{"formula": "non-crystalline In-Ga oxide of metal composition In:Ga = 3:1", "case": "Ga atom (bonded to 5 O at 1.86 to 2.11 Å), defect-free, quenched sample 5", "xc": "HSE06 on r²SCAN geometries", "remark": "such values missed their lab check; a learned potential made the glass", "⁷¹Ga NMR quadrupolar coupling parameter C_Q [MHz]": -12.6}
{"formula": "pristine Co(0001)", "case": "C atom (in C2H5; bonded to 2 H and C, and to 3 Co of the surface) of the adsorbed product of the step ZnEt2 → ZnEt* + Et*, coverage 1.19 per nm²", "xc": "RPBE ΔSCF on r²SCAN+rVV10 geometries", "remark": "not checked against measurements; the product may have lower forms", "C 1s CLS (reference: C bonded to 3 H and C in gas-phase Et2Zn, work function φ of the adsorbate-free surface added) [eV]": -1.38}
{"formula": "wurtzite AlN", "sg": "P63mc", "case": "S on N's site next to Zr on Al's site, in its lowest form at each charge", "xc": "HSE", "remark": "not checked against measurements", "lowest eigenvalue of the elastic dipole tensor in charge state -1, with the Fermi level at the VBM (positive for lattice expansion) [eV]": 25.6, "second-largest principal value of the elastic dipole tensor Pij at q = -1 with the Fermi level at the valence band edge (positive sign for expansion) [eV]": 31.6, "P1 in the -1 charge state for EF = Ev (elastic dipole principal values ordered P1 ≥ P2 ≥ P3, positive for dilatation of the crystal) [eV]": 34.4}
{"formula": "Au", "sg": "#225", "case": "iron at a substitutional site (Fe_Au)", "xc": "r²SCAN", "remark": "not checked against measurements", "solution energy of Fe relative to bulk Fe [eV]": 0.39}
{"formula": "non-crystalline Ga-Zn oxide of metal composition Ga:Zn = 5:1", "case": "Zn atom (bonded to 4 O; 2.46 Å from the defect) at interstitial H (charge -1; as H on metal; nearest metals Zn at 1.7 Å, Ga at 1.7 Å, Zn at 2.5 Å, Ga at 2.9 Å and Ga at 3.1 Å)", "xc": "HSE06 on r²SCAN geometries", "remark": "such values missed their lab check; a learned potential made the glass; usually not the lowest form at this charge", "⁶⁷Zn quadrupole coupling constant (C_Q) [MHz]": 16.9}
{"formula": "diamond (C)", "case": "selenium at a substitutional site (Se_C), charge -1, spin 1/2, about Cs symmetry, nucleus: C with 4 C at 1.53 to 1.59 Å, 2.7 Å from the atom with the most spin, mean of 2 alike", "xc": "PBEsol on HSE06 geometries", "remark": "this charge is never the stable one; probably depends on the cell's size", "¹³C isotropic hyperfine parameter a_iso [MHz]": 69.2, "b(¹³C) (where A∥ = a + 2b) [MHz]": 0.42, "N↑ − N↓ in the atom's Voronoi cell [electrons]": 0.015}
{"formula": "bare Ge(100) in the p(2×2) buckled-dimer reconstruction", "case": "surface Ge atom (bonded to 3 Ge, and to C of the adsorbate; 0.7 Å below the adsorbate-free surface's top heavy atom) beside reacted W(CO)6 (split into C5O5W (on Ge) and CO (on Ge)), coverage 0.78 per nm²", "xc": "r²SCAN ΔSCF on r²SCAN+rVV10 geometries", "remark": "its lab check passed, but had no case like this; a 3p hole stands in for the 3d one; other products may be lower", "Ge 3d5/2 BE (vs. E_vac of the adsorbate-free surface, one-point calibration to experiment) [eV]": 34.41, "Ge 3d5/2 binding energy shift relative to the substrate peak [eV]": 0.61, "initial-state contribution to the Ge 3d5/2 core-level shift relative to the substrate peak [eV]": 0.41, "final-state component of the Ge 3d5/2 CLS (referenced to the substrate line) [eV]": 0.20}
{"formula": "cation–anion codoped Pca2₁ Hf0.5Zr0.5O2 (Sc on 6.25% of cation sites, Cl on 3.12% of anion sites)", "case": "stress-free, one quasi-random Hf15Zr15Sc2O62Cl2 cell", "xc": "r²SCAN+rVV10", "average low-frequency dielectric constant at constant strain": 23.5, "clamped static relative permittivity along a (long axis)": 20.7, "static dielectric constant along b at fixed strain": 24.6, "static relative permittivity εr along the polar c-axis at constant strain": 25.3}
{"formula": "In on Si's site with added H near the interface of pseudomorphic Si0.75Ge0.25 on Si(001)", "case": "3.4 Å into the Si0.75Ge0.25 from interface 1", "xc": "HISS", "remark": "one site in one model; not checked against measurements", "binding energy of H relative to a free H atom (positive if bound), charge state 0 before and after binding [eV]": 2.36, "binding energy of H in the p-type limit (EF at the Si0.75Ge0.25 VBM, free-atom reference, positive if bound) [eV]": 2.36, "energy cost of removing the bound H as a free atom with EF at mid-gap of Si0.75Ge0.25 [eV]": 1.80, "H binding energy Eb (free-atom reference, positive if bound, EF at the Si0.75Ge0.25 CBM) [eV]": 1.21}
{"formula": "aluminum vacancy with incorporated hydrogen near the interface between amorphous Al2O3 and the amorphous InGaZnO4 beneath it", "case": "1.8 Å into the amorphous Al2O3 from interface 1", "xc": "HSE", "remark": "one site in one model", "total spin moment in charge state -1 [μB]": 1, "length of the shortest bond formed by the H atom, with O, charge state -1 [Å]": 0.986, "IAO charge of the H atom, charge state -1 [e]": 0.41, "highest Hirshfeld atomic spin density, on O, q = -1 [μB]": 0.58}
{"formula": "single interstitial Ru atom in a-TiSi2O6", "case": "charge +2, mean over cells", "xc": "r²SCAN+rVV10 on r²SCAN geometries", "remark": "not checked against measurements; a learned potential made the glass", "migration barrier over 10 Å from the lowest-energy site [eV]": 2.11}
{"formula": "aqueous oxidation of the Si-Si bond of Si(OH)-Si at a corner of a ten-atom cage cut from silicon and capped with H, as on a (111) face (a cluster model of silicon) by peracetic acid with HF", "case": "3 further explicit waters, etchant at 1 mol/L, its parts already together, multistep oxidation", "xc": "ωB97M-V/SMD//B3LYP-D4", "remark": "this method missed its lab check", "gas-phase electronic term ΔE‡_gas of the Gibbs energy of activation at 25 °C [kJ mol⁻¹]": 14.6, "implicit solvation contribution to the free energy barrier at 25 °C [kJ mol⁻¹]": 13.2, "ΔZPE term of the free-energy barrier ΔG‡ at 25 °C [kJ mol⁻¹]": 0.4, "thermal enthalpy component of the free energy barrier at 25 °C [kJ mol⁻¹]": -1.5, "−TΔ‡S (25 °C) [kJ mol⁻¹]": 61.4}
{"formula": "zinc-blende GaP", "case": "palladium substituting for gallium (Pd_Ga), net spin 2 μB at charge +1 and 3 μB at charge 0", "xc": "HSE", "remark": "the spin is unsure; such barriers missed their lab check, and real ones can be far lower", "activation barrier for capture of a hole at charge 0, Marcus model [eV]": 0.00}
{"formula": "non-crystalline In-Ga oxide of metal composition In:Ga = 1:5", "case": "O atom (bonded to 1 In and 2 Ga; 2.52 Å from the defect) at interstitial H (charge -1; as H on metal; nearest metals In at 1.7 Å, Ga at 2.3 Å, Ga at 2.7 Å, Ga at 2.9 Å and Ga at 3.0 Å)", "xc": "r²SCAN", "remark": "not checked against measurements; a learned potential made the glass; usually not the lowest form at this charge; includes a lasting rearrangement of the glass; without the cell's charged background, about 0.2 eV higher per unit of positive charge; with the core hole its sign may differ", "O 1s binding energy shift in the initial-state approximation, relative to the O mean in the pristine film [eV]": -0.56, "change in the atom's initial-state O 1s binding energy on introducing the defect [eV]": -0.28}
{"formula": "non-crystalline In–Ga–Zn oxide with [In]:[Ga]:[Zn] = 4:1:1", "case": "Zn atom (bonded to 4 O; 3.59 Å from the defect) at an O vacancy with one H 3.7 Å away (charge -1; as H on metal; the missing O was bonded to 4 In; the metals nearest to the vacant site are Ga at 1.7 Å, In at 1.7 Å, In at 1.8 Å, In at 3.2 Å and Zn at 3.6 Å)", "xc": "LAK on r²SCAN geometries", "remark": "such values missed their lab check; a learned potential made the glass; it may ionize in a larger cell; metals trap two of the electrons, and in HSE06 such forms are almost never as stable as charge +1", "⁶⁷Zn quadrupole coupling constant (C_Q) [MHz]": -36.4}
{"formula": "amorphous Ga-Zn oxide (Ga:Zn = 2:1)", "case": "H atom (neighbours Ga at 1.61 Å (which has 3 O), Ga at 1.75 Å (4 O); nearest O at 2.57 and 2.57 Å) at an O vacancy with one H 3.6 Å away (charge -1; as H on metal; the missing O was bonded to 2 Ga and 1 Zn; the metals nearest to the vacant site are Ga at 1.5 Å, Ga at 1.6 Å, Zn at 2.1 Å, Ga at 3.2 Å and Ga at 3.2 Å)", "xc": "LAK on r²SCAN geometries", "remark": "such values missed their lab check, which had only other elements; a learned potential made the glass; metals trap two of the electrons; includes a lasting rearrangement of the glass", "²H quadrupole coupling C_Q (eQV_zz/h) [MHz]": 0.092, "electric field gradient asymmetry parameter": 0.25}
{"formula": "Si(100)-(2×1), with one H on each dimer atom, then modified (H replaced by Br: 3.4 per nm²)", "case": "recoil ejection of SiBr from the surface, kick along the outward normal to the group SiBr as a whole, which has 3 Si-Si bonds to the surface and whose Si lies 2.07 Å below the highest atom, 1.18 nm² cell at 0 K, one trajectory after a recoil of 19.03 eV", "xc": "r²SCAN molecular dynamics", "PE gain (t = 9.03 fs) [eV]": 0.93, "PE gain (t = 18.41 fs) [eV]": 2.67, "PE gain (t = 28.05 fs) [eV]": 4.40, "PE gain (t = 38.02 fs) [eV]": 5.59, "PE gain (t = 50.13 fs) [eV]": 6.62, "PE gain (t = 60.99 fs) [eV]": 7.48}
{"formula": "non-crystalline In-Zn oxide of metal composition In:Zn = 1:2", "case": "O atom (bonded to 1 In and 3 Zn; 3.65 Å from the defect) at interstitial H (charge +1; as a hydroxyl; nearest metals Zn at 2.5 Å, Zn at 2.5 Å, Zn at 2.7 Å, Zn at 2.7 Å and In at 2.8 Å)", "xc": "LAK on r²SCAN geometries", "remark": "such values missed their lab check; a learned potential made the glass", "nuclear quadrupole coupling constant C_Q of ¹⁷O [MHz]": -2.14}
{"formula": "monoclinic HfO2", "sg": "P21/c", "case": "Ti on Hf's site next to interstitial Li, net spin 1 μB at charge +2 and 0 μB at charge +1", "xc": "HSE", "remark": "the same atoms are lower as another defect", "configuration-coordinate difference ΔQ between the q = +2 and q = +1 equilibrium geometries [amu^½ Å]": 3.00, "largest atom displacement on changing charge state, +2/+1 [Å]": 0.19}
{"formula": "initially clean Mo(110) with 14.3 N atoms added per nm²", "case": "recoil ejection of N from the surface, kick along the outward normal to the N atom, which has 2 N-Mo bonds to the surface and is outermost, 0.84 nm² cell at 0 K, one trajectory after a recoil of 8.372 eV", "xc": "r²SCAN molecular dynamics", "peak magnitude of the restoring force acting on the N recoil [eV/Å]": 6.03, "height of the N atom above its initial position when the force peaks [Å]": 0.71, "polar angle of the outgoing velocity as the N comes free [deg]": 40, "tangential kinetic energy of the nitrogen atom as it breaks free of the surface [eV]": 0.50, "Ek(slab) when the N gets clear of the surface [eV]": 0.27, "largest displacement of any substrate atom when the nitrogen atom breaks free of the surface [Å]": 0.27}
{"formula": "Na-Al co-doped h-BN-like ZnO (25% Na, 25% Al of cation sites), constrained to be planar", "case": "stress-free, one quasi-random Zn24Na12Al12O48 cell", "xc": "r²SCAN+rVV10", "CN_eff(Zn)": 4.3, "average bond length of Zn [Å]": 2.017, "CN_eff(Na)": 4.6, "average bond length of Na [Å]": 2.230, "CN_eff(Al)": 4.3, "average bond length of Al [Å]": 1.841}
{"formula": "Al,Sc-codoped polar orthorhombic (Pca2_1) HfO2 with Al on 3.12% and Sc on 3.12% of the cation sites and compensating vacancies on 1.56% of the O sites", "case": "stress-free, one quasi-random Hf30AlScO63 cell, single domain, axis 1 the long one and 3 along the polarization as counted from fluorite", "xc": "r²SCAN", "remark": "not checked against measurements", "elastic constant C44 [GPa]": 92, "elastic constant C55 [GPa]": 79, "elastic constant C66 [GPa]": 124}
{"formula": "3C-SiC", "case": "silicon self-interstitial (Si_i), 3C polytype, charge +2, spin 1, about C3v symmetry", "xc": "PBEsol on HSE06 geometries", "remark": "the ground state is unsure; the cell is far too small for this state", "summed spin population Σρ(C) [electrons]": 0.52, "summed spin population Σρ(Si) [electrons]": 1.49}
{"formula": "wurtzite GaN", "sg": "#186", "case": "iron–magnesium defect pair (Fe_Ga–Mg_Ga), charge 0, spin 2, about Cs symmetry, nucleus: Fe with 4 N at 1.85 to 1.93 Å, part of the defect and with the most spin", "xc": "r²SCAN on HSE06 geometries", "N↑ − N↓ in the atom's Voronoi cell [electrons]": 3.493}